Calculated properties

compound  symmetry  system  method  remark  result
amorphous InGaZnO4  -  O atom (bonded to 2 In and 2 Ga; 2.75 Å from the defect) at an O vacancy holding two H (charge +2; as one H on metal and a hydroxyl; the missing O was bonded to 3 In and 1 Zn; nearest metals In at 2.0 Å, In at 2.3 Å, In at 2.4 Å, Zn at 2.4 Å and Zn at 3.0 Å)  LAK on r²SCAN geometries  such values missed their lab check; a learned potential made the glass  oxygen-17 quadrupolar coupling C_Q 1.78 MHz
alpha-quartz silica  P3_221, #154  germanium substituting for silicon (GeSi), charge -1, spin 1/2, about C1 symmetry, nucleus: Si with 4 O at 1.58 to 1.63 Å, 3.22 Å from the atom with the most spin  DD-PBE0 on HSE06 geometries  a lower, rearranged state exists; the isotropic part lacks core polarization  Fermi-contact hyperfine coupling a for silicon-29 -23.1 MHz; A_dip(²⁹Si) (A∥ = A_iso + 2A_dip) -1.20 MHz
gas-phase reaction Pb(OtBu)2 → Pb(OtBu) + OtBu  -  -  a collision-limit estimate on CCSD(T)//PBE0-D3(BJ)  not checked against measurements  upper-bound log10 k(p→∞) at 200 °C, with k in s⁻¹ -11.8; upper-bound log10 k(p→∞) at 300 °C, with k in s⁻¹ -6.3; upper-bound log10 k(p→∞) at 400 °C, with k in s⁻¹ -2.3
H2PO4⁻-promoted hydrolytic scission of the Si–N bond of the Si3N4 model cluster Si(NH2)2(OH)-NHSiH3 in water  -  3 further explicit waters, etchant at 1 mol/L, associative path  LC-ωPBE-D3(BJ)/SMD//B3LYP-D4  this method missed its lab check  ΔG(separated reactants → adduct IM3) at 25 °C -25.5 kJ/mol; ΔG(separated reactants → adduct Int4) at 25 °C -48.1 kJ/mol; Gibbs energy change from the separated reactants to the fifth transition state (Si–O bond rupture) at 25 °C 3.5 kJ/mol; Gibbs free energy at 25 °C of adduct intermediate Int5 referenced to the infinitely separated reactants -39.5 kJ/mol; Gibbs energy of the sixth transition state relative to the separated reactants (H transfer, 25 °C) -11.3 kJ/mol; ΔG(isolated reactants → adduct IM6) at 25 °C -12.7 kJ/mol
As dangling bond (backed by one As, one Ga and one In) with added OH near the interface of Al2O3 on As-terminated In0.5Ga0.5As(001)  -  0.9 Å into the In0.5Ga0.5As from interface 1, the upper As-terminated (001) face of In0.5Ga0.5As against Al2O3  TASK  one site in one model; a lower structure may be missing; the passivant doesn't stay bonded at the defect; the defect moves or rebonds away from this site; the same calculation in HSE06 missed its lab check  thermodynamic charge transition level ε(-1/-2) referenced to the In0.5Ga0.5As valence band maximum 0.42 eV
CH3C(O)O adsorbed on the Ru(0001) surface  -  -  rev-vdW-DF2  -  d_min(O–Ru), adsorbate O to surface Ru 2.09 Å; maximum C-H bond length within the adsorbate 1.10 Å; carbon–carbon bond length in the adsorbate 1.50 Å; C–O bond length in the adsorbate 1.27 Å
loss of one F atom from adsorbed CF3CCHC(CF3)O to the surface, forming CF3CCHC(CF2)O* and F*, on Al-terminated CuAl2(001) (θ phase)  -  -  harmonic transition-state theory on optB88-vdW//rev-vdW-DF2  the same calculation in rev-vdW-DF2 missed its lab check on barriers  log10 of the backward rate constant in site⁻¹ s⁻¹ at 300 °C and unit coverages -8.7
reaction Rh(cod)Cp(g) + 1/2 CH3CH(CH3)OH(g) → Rh(s) + cod(g) + CpH(g) + 1/2 CH3C(CH3)O(g)  -  cod: 1,5-cyclooctadiene  optB88-vdW//rev-vdW-DF2  this method missed its lab check, putting depositions too far uphill  ΔE_rxn (electronic) 0.52 eV; reaction free energy at 200 °C with each gas at 1 bar -0.51 eV; reaction free energy at 300 °C with each gas at 1 bar -0.71 eV; reaction free energy at 400 °C with each gas at 1 bar -0.90 eV
4H-silicon carbide  -  nitrogen-carbon pair (N_i–C_i), 4H polytype, charge +1, Cs symmetry, local vibrational mode: the 3rd highest of 5  RPBE at r²SCAN's lattice  -  harm. freq. 1253 cm⁻¹
C40 tantalum disilicide  P6_222, #180  r2SCAN structure  LAK  -  resistivity–mean free path product for transport along a, constant-λ approximation 19.0 ×10⁻¹⁶ Ω m²; (ρ₀λ)_c, constant mean free path 20.7 ×10⁻¹⁶ Ω m²; ratio λ/⟨σ⟩ of mean free path to direction-averaged conductivity (constant λ) 19.5 ×10⁻¹⁶ Ω m²
Ir  Fm-3m  free-standing 1.09 nm thick (110) film, 8 atomic layers, with 9.5 F atoms/nm² adsorbed in an ordered layer on the top face, 300 K, current along [001]  RPBE on rescaled r²SCAN geometries  not checked against measurements; functionals differ widely on its moments  ballistic conductance normalised to width 12.4 G₀/nm; ballistic conductance per unit cross-sectional area 0.875 ×10¹⁵ S/m²; ballistic conductance per unit area normalised by its bulk value 0.435; (σ/τ)/(σ/τ)_bulk at equal constant τ 0.190
wurtzite GaN doped with 4.17% Yb on the cation sites  -  stress-free, one quasi-random Ga46Yb2N48 cell, uniform polarization reversal through the layered hexagonal structure  r²SCAN+rVV10  this method missed its lab check; real films switch at far lower fields  Ec (intrinsic, max. path slope, forward) 38.7 MV/cm; intrinsic coercive field from the maximum slope of the switching path, backward 38.6 MV/cm